DFT results

We ran HSE06 hybrid DFT on cubic MgAuPtAl [F-43m] (remark: doubtful: it includes the strain energy of another functional's geometry) and found that its formation energy from the elements is -0.77 eV atom⁻¹. We ran HSE12s on ZrPt2Zn [P4/mmm] and found that its Debye temperature from elastic constants is 284.1 K. We ran SevenNet-0 (machine-learned potential) on infinite-layer LaNiO2 (-3% (100) biaxial strain) (remark: without LO-TO splitting) and found that its top zone-centre optical mode is 516 cm^-1. When tetragonal Zn8Al [I4/mmm] is calculated with DFT (PBEsol) (remark: without LO-TO splitting), the top zone-centre optical mode is 236 cm^-1.